First-principles data

r²SCAN+rVV10 predicts that one He atom in amorphous-phase HfSiO4 (at one cell's lowest site, centred 2.76 Å from the nearest atom of the undisturbed glass, closest contact He to O 2.76 Å, at rest) (remark: a learned potential made the glass) has a harmonic wavenumber of the guest with the glass held still (highest mode) of 150 cm-1, a harmonic wavenumber of the guest with the glass held still (2nd highest mode) of 150 cm-1 and a harmonic wavenumber of the guest with the glass held still (3rd highest mode) of 70 cm-1.
r²SCAN+rVV10 predicts that one NH3 molecule in amorphous Si28B6P4O75 (BPSG, 3 B : 2 P : 14 Si) (at one cell's bottleneck, in a ring of 7 Si, 1 B, 1 P and 9 O atoms, centred 2.09 Å from the nearest atom of the undisturbed glass, closest contact H to O 2.24 Å, at the transition state) (remark: the glass is a bond-switching model; a lower path may be missing) has a harmonic wavenumber of the guest with the glass held still (7th highest mode) of 530 cm-1, a harmonic wavenumber of the guest with the glass held still (8th highest mode) of 420 cm-1, a harmonic wavenumber of the guest with the glass held still (9th highest mode) of 300 cm-1, a harmonic wavenumber of the guest with the glass held still (10th highest mode) of 240 cm-1 and a harmonic wavenumber of the guest with the glass held still (11th highest mode) of 170 cm-1.
r²SCAN+rVV10 gives one CO2 molecule in organosilicate glass (SiCOH) with CH2 as a quarter of its bridges (modelled as Si32C16O48H32) (at one cell's bottleneck, in a ring of 9 Si, 1 C and 8 O atoms, centred 2.24 Å from the nearest atom of the undisturbed glass, closest contact O to H 2.08 Å, at the transition state) (remark: the glass is a bond-switching model; a lower path may be missing) a harmonic wavenumber of the guest with the glass held still (7th highest mode) of 110 cm-1 and a harmonic wavenumber of the guest with the glass held still (8th highest mode) of 90 cm-1.
r²SCAN+rVV10 predicts that one CO2 molecule in amorphous-phase Si4O5N2 (at one cell's bottleneck, in a ring of 8 Si, 4 N and 4 O atoms, centred 1.93 Å from the nearest atom of the undisturbed glass, closest contact C to O 2.29 Å, at the transition state) (remark: a learned potential made the glass; for the intact gas, which may also react with the glass) has a harmonic wavenumber of the guest with the glass held still (7th highest mode) of 300 cm-1 and a harmonic wavenumber of the guest with the glass held still (8th highest mode) of 180 cm-1.
r²SCAN+rVV10 gives one N2 molecule in hydrogenated amorphous silicon carbonitride (SiCN:H) with 21% H (modelled as Si46N32C26H28) (at one cell's lowest site, centred 2.57 Å from the nearest atom of the undisturbed glass, closest contact N to H 2.60 Å, at rest) (remark: the glass is a bond-switching model; for the intact gas, which may also react with the glass) a harmonic wavenumber of the guest with the glass held still (highest mode) of 2480 cm-1, a harmonic wavenumber of the guest with the glass held still (2nd highest mode) of 100 cm-1, a harmonic wavenumber of the guest with the glass held still (3rd highest mode) of 80 cm-1, a harmonic wavenumber of the guest with the glass held still (4th highest mode) of 70 cm-1, a harmonic wavenumber of the guest with the glass held still (5th highest mode) of 60 cm-1 and a harmonic wavenumber of the guest with the glass held still (6th highest mode) of 40 cm-1.
r²SCAN+rVV10 predicts that one CO2 molecule in PSG with a cation fraction P/(P + Si) of 1/9 (model Si32P4O74) (at one cell's lowest site, centred 2.86 Å from the nearest atom of the undisturbed glass, closest contact C to O 2.83 Å, at rest) (remark: the glass is a bond-switching model) has a harmonic wavenumber of the guest with the glass held still (7th highest mode) of 80 cm-1, a harmonic wavenumber of the guest with the glass held still (8th highest mode) of 80 cm-1 and a harmonic wavenumber of the guest with the glass held still (9th highest mode) of 40 cm-1.
r²SCAN+rVV10 gives one NH3 molecule in Si44N62H26 supercell representing amorphous SiN:H with 20 at% H (at one cell's bottleneck, in a ring of 7 Si and 7 N atoms, centred 1.45 Å from the nearest atom of the undisturbed glass, closest contact H to H 1.67 Å, at the transition state) (remark: the glass is a bond-switching model; bonds of the glass change; for the intact gas, which may also react with the glass; a lower path may be missing) a harmonic wavenumber of the guest with the glass held still (highest mode) of 3620 cm-1, a harmonic wavenumber of the guest with the glass held still (2nd highest mode) of 3530 cm-1, a harmonic wavenumber of the guest with the glass held still (3rd highest mode) of 3410 cm-1, a harmonic wavenumber of the guest with the glass held still (4th highest mode) of 1680 cm-1, a harmonic wavenumber of the guest with the glass held still (5th highest mode) of 1600 cm-1 and a harmonic wavenumber of the guest with the glass held still (6th highest mode) of 1180 cm-1.
r²SCAN+rVV10 predicts that one Kr atom in amorphous BN with sp² bonding (at one cell's lowest site, centred 3.07 Å from the nearest atom of the undisturbed glass, closest contact Kr to B 3.14 Å, at rest) (remark: the glass is a bond-switching model) has a harmonic wavenumber of the guest with the glass held still (highest mode) of 100 cm-1, a harmonic wavenumber of the guest with the glass held still (2nd highest mode) of 40 cm-1 and a harmonic wavenumber of the guest with the glass held still (3rd highest mode) of 40 cm-1.